formula & system & functional & remark & ⁷¹Ga QCC (C_Q) [MHz] \\
\hline
amorphous phase of In-Ga-Zn-O with 2:2:1 cation stoichiometry & Ga atom (bonded to 5 O; to 4 O without the defect; 2.66 Å from the defect) at interstitial H (charge -1; as a hydroxyl; nearest metals Zn at 2.3 Å, Zn at 2.4 Å, Ga at 2.7 Å, Zn at 2.7 Å and Ga at 2.7 Å) & HSE06 on r²SCAN geometries & such values missed their lab check; a learned potential made the glass; the structure isn't a minimum in HSE06; metals trap two of the electrons, and in HSE06 such forms are almost never as stable as charge +1 & -11.4 \\